Formula  Case  Method  Remark  Result
reaction Cu(acac)2* + H* → Cu(acac)* + Hacac* on Al/Cu-terminated θ-CuAl2(101)  Hacac: acetylacetone (enol), acac: acetylacetonate  harmonic transition-state theory on r2SCAN+rVV10//rev-vdW-DF2  the same calculation in rev-vdW-DF2 missed its lab check on barriers; the path may rise further; the barrier may be far too high, as the path may not begin at the reactant's lowest pose; only an estimate, as no saddle converged  log10 of the forward rate coefficient in s⁻¹ per surface site at 200 °C, for unit coverages of the reactants -2.5; log10 of the forward rate coefficient in s⁻¹ per surface site at 300 °C, for unit coverages of the reactants 0.2; log10 of the forward rate coefficient in s⁻¹ per surface site at 400 °C, for unit coverages of the reactants 2.1; base-10 logarithm of the per-site reverse rate constant in s⁻¹ at 300 °C and unit coverages 7.4
oxygen atom on rhodium (211) at a MeCp precoverage of 1.7 per nm²  1.78 nm² cell  RPBE//rev-vdW-DF2  the same calculation in rev-vdW-DF2 missed its lab check on clean surfaces; the layer has a lower arrangement that the search missed  reaction energy of formation from gaseous H₂O and gaseous H₂ 0.43 eV
Zn-doped Σ7 (321)[1̄11] symmetric tilt grain boundary of bcc Mo  1.08 solute atoms per nm²  RPBE  the same calculation in r2SCAN missed its lab check  ΔE_seg of the lowest-energy segregation site vs. the most stable bulk Mo site (negative = favourable) -0.56 eV
4H-SiC  vanadium at the Si position paired with a C vacancy, 4H polytype, charge +2, spin 1/2, on the hexagonal site of C and the quasi-cubic site of Si, about Cs symmetry, nucleus: Si with 4 C at 1.88 to 1.90 Å, 3.23 Å from the atom with the most spin, mean of 2 alike  PBEsol on HSE06 geometries  the isotropic part lacks core polarization  ²⁹Si isotropic hyperfine coupling constant -13.0 MHz; ²⁹Si anisotropic hyperfine parameter b (with A∥ = a + 2b) -0.92 MHz
ferroelectric orthorhombic (Pca2_1) ZrO₂(111) sandwiched between short-circuited V(111) electrodes  6 cation planes thick, bcc V strained to fit the film, abrupt single-domain model, polarization counted from cubic fluorite  r2SCAN+rVV10  the same calculation in HSE06 missed its lab check; an electrode reconstructed  electron injection barrier at the electrode from which the polarization points away 0.86 eV; n-type SBH (polarization into the interface) 1.02 eV; hole SBH at the interface on the tail side of the polarization vector 3.51 eV; p-type Schottky barrier with polarisation pointing towards the interface 3.35 eV
Si_Ta substitutional defect in amorphous Ta₅₀Si₂₀N₃₀  mean over sites  RPBE on r2SCAN geometries  not checked against measurements; a learned potential made the glass; some hops end in hardly any well; sites were chosen for an easy hop of the host's atom  energy barrier for hopping into an adjacent Ta vacancy 0.80 eV
unmodified aluminum (111)  ordered monolayer of the phosphonic acid C18H39O3P (R-PO(OH)2 → RPO3* + H2, R = octadecyl), 4.84 molecules per nm², 1 per cell  rev-vdW-DF2  not checked against measurements  work function of the bare surface 4.32 eV
elementary step Mo(cyclo[CCHCHCHCHCH])* → Mo* + cyclo[CCHCHCHCHCH]* over Mo₅Si₃(110) with Si termination  -  harmonic transition-state theory on optB88-vdW//rev-vdW-DF2  the same calculation in rev-vdW-DF2 missed its lab check on barriers; DFT didn't follow the whole path; the saddle is mainly another motion than the bond's breaking  log10(k1/s⁻¹), forward step, T = 200 °C -8.3; log10(k1/s⁻¹), forward step, T = 300 °C -4.4; log10(k1/s⁻¹), forward step, T = 400 °C -1.7; base-10 logarithm of the per-site reverse rate constant in s⁻¹ at 300 °C and unit coverages 5.5